[r²SCAN+D4] GaB3N4 in Imm2, at 4 GPa: calculated band gap = 1.50 eV
[PET-MAD-S 1.6 (machine-learned potential)] tin monotelluride in P63/mmc, on the lattice of PbTe: B0 = 30 GPa; vs expt.: unstrained SnTe (rock-salt, Fm-3m): bulk modulus = 42 GPa
[HSE06] La4MoSbSe2 in P2/m: calculated band gap = 0.00 eV
[HSE06] SrN6 in P21/m: optical absorption threshold at 10 per micron = 5.632 eV, optical reflectivity at a wavelength of 589 nm = 10.16 %, 589 nm refractive index = 1.935, k (589 nm) = 0.000, 193 nm refractive index = 3.282, k (193 nm) = 1.502
[r2SCAN] In2AgAu3Sn3 in P3m1, +6.75% shear strain between [11-20] and [0001]: strain-induced change in total energy = 5.109 meV per atom, stress in shear = 1.107 GPa
[rev-vdW-DF2] MgAl2SnO6 in P-3m1, at 3 GPa (remark: doubtful: the gap is so narrow that the bands may be crossed or inverted): calculated band gap = 0.02 eV
[r²SCAN+SOC] Fe6GaAl in P4/mmm: magnetization M = 1.81 μB per atom
[HSE06] MgVO3 in Cmcm, +1.6% biaxial strain in the (100) plane: calculated band gap = 4.00 eV